Computed values

When Al2SrC2 (P-3m1) is calculated with r2SCAN, the volume per atom is 14.1 Å³/atom.